At the r2SCAN meta-GGA level, YRuSi3 (space group I4mm) shows a ΔEf of -0.69 eV/atom. At the r2SCAN meta-GGA level, IrPd5Zn6 (space group Cmmm) shows a distance between the nearest iridium and zinc atoms of 2.59 Å and a distance between the nearest palladium and zinc atoms of 2.60 Å. At the r²SCAN+rVV10 level, CuV2Te4 (space group Fd-3m) shows a mean Bader effective charge QB of Cu of 0.23 e, a mean Bader effective charge QB of V of 1.15 e and a mean Bader effective charge QB of Te of -0.63 e. At the r2SCAN meta-GGA level, Y2Co15Cu2 (space group R-3m) shows an average QTAIM atomic volume of Y of 14.2 Å^3, an average QTAIM atomic volume of Co of 12.7 Å^3 and an average QTAIM atomic volume of Cu of 11.8 Å^3. According to r2SCAN meta-GGA, LiCaP (space group Pnma) has a ΔEf of -1.20 eV/atom. At the r²SCAN+rVV10 level, KPu2Br8 (space group P-1) shows a calculated E_gap with SO coupling of 0.00 eV. According to r²SCAN+rVV10, C10H7N5O2 (space group Cc) has a bulk modulus of 14 GPa. According to HSE06 hybrid DFT, La2YScBi4 (space group P2/m) has a calculated E_gap with SO coupling of 0.00 eV. According to r²SCAN+rVV10, Sr10Bi3Sb3 (space group P-62m) (remark: metallic, and in good metals electrons carry most of the heat) has a Pugh's ductility index (B/G) of 1.46, a longitudinal acoustic velocity of 3.45 km s⁻¹, a shear-wave speed cs of 2.06 km s⁻¹, an average speed of sound of 2.28 km s⁻¹, a Debye temperature θD of 204 K and a minimum lattice contribution to the thermal conductivity of 0.38 W/(m K). According to r²SCAN+U, Tl2HgUBr6 (space group P1) has a per-atom electron population of the occupied Tl(6s) states of 2.0, a thallium 6s band centre (filled states only, valence band top at zero) of -3.78 eV, a per-atom electron population of the occupied Tl(6p) states of 0.8, a per-atom electron population of the occupied Hg(5d) states of 10, a mercury 5d band centre (filled states only, valence band top at zero) of -4.27 eV and a per-atom electron population of the occupied U(6d) states of 2.2. According to r2SCAN meta-GGA, Ba3Ti2O7 (space group I4/mmm) has an electron density-of-states effective mass of 1.6 mₑ, an effective density of states in the conduction band at 300 K of 5.2e+19 per cm³, an energy difference between the first and second conduction bands of 0.05 eV, a hole effective mass of 4.7 mₑ, a density of states effective mass of holes of 14 mₑ and a VB effective density of states at 300 K of 1.3e+21 per cm³. According to r2SCAN meta-GGA, Ag2Mn2GeS6 (space group C2/m) has an elastic constant C44 of 10.3 GPa, an elastic constant C55 of 18.5 GPa, an elastic constant C66 of 37.0 GPa, an elastic constant C15 of -10.3 GPa, an elastic constant C25 of 0.5 GPa and an elastic constant C35 of -29.5 GPa.